Within r2SCAN+D3(BJ), ordered SnS$_{1.75}$Te$_{0.25}$ (space group P3m1) (+3% biaxial strain in the (0001) plane) is found to have a DOS within ~0.4 eV of E$_{F}$ of 0.113 states/eV per atom, an elastic strain energy of 18.25 meV/atom and a ⟨σ$_{∥}$⟩ (tension positive) of 3.908 GPa.
WMoGeSi$_{3}$ (space group P4mm) (+1.2% biaxial strain in the (001) plane) was studied in PBE (remark: doubtful), where its DOS within ~0.4 eV of E$_{F}$ equals 0.151 states/eV per atom.
Within PBEsol, HfNbTi$_{2}$O$_{8}$ (space group Cmm2) (+2% uniaxial strain along [100]) is found to have a DOS within ~0.4 eV of E$_{F}$ of 0.350 states/eV per atom, a DOS spin polarization near E$_{F}$ of 32.81 %, a largest atomic spin magnetic moment of 0.246 Bohr magnetons, an elastic strain energy of 5.277 meV/atom and a uniaxial stress σ (positive in tension) of 7.736 GPa.
ReMo₃S₈ (space group Pmm2, No. 25) (biaxially strained by -1.5% in the (010) plane) was studied in optB86b-vdW, where its DOS within ~0.4 eV of E$_{F}$ equals 0.229 states/eV per atom.
Within r2SCAN, ordered Ge$_{0.5}$Si$_{4.5}$C (space group P3m1) (+2.25% biaxial strain in the (0001) plane) is found to have a DOS within ~0.4 eV of E$_{F}$ of 0.062 states/eV per atom.
Experimentally, MnTe (NiAs type, P63/mmc) has an ordered moment of 5 μB (for Mn). MnTe (space group Cmcm) was studied in PBE, where its DOS within ~0.4 eV of E$_{F}$ equals 0.542 states/eV per atom and its largest atomic spin magnetic moment equals 4.159 Bohr magnetons.
Within revPBE, LiVCl$_{4}$ (space group I4$_{1}$md) (remark: doubtful) is found to have a DOS within ~0.4 eV of E$_{F}$ of 0.488 states/eV per atom and a DOS spin polarization near E$_{F}$ of 100 %.
Within PBE, thortveitite-type Cu$_{2}$As$_{2}$O$_{7}$ is found to have a DOS within ~0.4 eV of E$_{F}$ of 0.167 states/eV per atom, a DOS spin polarization near E$_{F}$ of -2.65 % and a largest atomic spin magnetic moment of 0.584 Bohr magnetons.
Within r2SCAN+SOC, W$_{2}$Al (space group P4$_{2}$/mnm) is found to have a DOS within ~0.4 eV of E$_{F}$ of 0.494 states/eV per atom.
HfCoNiSi2 (space group F222) (F222 order) was studied in PBE, where its DOS within ~0.4 eV of E$_{F}$ equals 0.648 states/eV per atom and its E − E(I-4m2 ordering) equals -5.077 meV/atom.
Within PBE, Zn$_{7}$SnS$_{4}$Se$_{4}$ (space group Cmmm) is found to have a DOS within ~0.4 eV of E$_{F}$ of 0.096 states/eV per atom.
Within TPSS, Fe3CoPt4Ni4 (space group Pmm2) (+2% uniaxial strain along [100]) is found to have a DOS within ~0.4 eV of E$_{F}$ of 0.866 states/eV per atom, a DOS spin polarization near E$_{F}$ of -52.68 % and a largest atomic spin magnetic moment of 3.125 Bohr magnetons.
Within PBE, NbRu$_{4}$MoC$_{6}$ (space group P-6m2) is found to have a DOS within ~0.4 eV of E$_{F}$ of 0.542 states/eV per atom.
W$_{3}$NbSe$_{2}$Te$_{6}$ (space group Pm) was studied in PBE+D3(BJ), where its DOS within ~0.4 eV of E$_{F}$ equals 0.326 states/eV per atom.
Within PBEsol, HfZr4TiN6 (space group Cm) (-3.6% biaxial strain in the (100) plane, other dimensions held) is found to have a DOS within ~0.4 eV of E$_{F}$ of 0.275 states/eV per atom.
Within r2SCAN+rVV10, Sn$_{2}$Si$_{6}$C$_{7}$Ge (space group P3m1) is found to have a DOS within ~0.4 eV of E$_{F}$ of 0.097 states/eV per atom.
TiNi$_{15}$Al$_{4}$ (space group P4/mmm) was studied in LDA (remark: doubtful), where its DOS within ~0.4 eV of E$_{F}$ equals 0.800 states/eV per atom.
Hf$_{2}$CrN$_{3}$ (space group C2/m) (C2/m order) was studied in PBE, where its DOS within ~0.4 eV of E$_{F}$ equals 0.354 states/eV per atom, its DOS spin polarization near E$_{F}$ equals -34.81 % and its largest atomic spin magnetic moment equals 1.439 Bohr magnetons.
CaMg$_{4}$Hf (space group P-6m2) was studied in LAK, where its DOS within ~0.4 eV of E$_{F}$ equals 0.837 states/eV per atom.
Within RPBE, PtPdSi (space group P-43m) is found to have a DOS within ~0.4 eV of E$_{F}$ of 0.435 states/eV per atom.
Within PBE, ordered WGe$_{0.2}$Si$_{1.8}$ (space group Imm2) (-1.2% uniaxial strain along [010]) is found to have a DOS within ~0.4 eV of E$_{F}$ of 0.145 states/eV per atom.
RuCoTi₂Si₈ (space group P2/m, #10) was studied in PBEsol, where its DOS within ~0.4 eV of E$_{F}$ equals 0.411 states/eV per atom.
Within SCAN, Hf$_{4}$Zr$_{2}$NbN$_{7}$ (space group C2/m) (+3% uniaxial strain along [001]) is found to have a DOS within ~0.4 eV of E$_{F}$ of 0.324 states/eV per atom.
HfMo$_{2}$SnS$_{8}$ (space group C2/m) was studied in SCAN, where its DOS within ~0.4 eV of E$_{F}$ equals 0.480 states/eV per atom.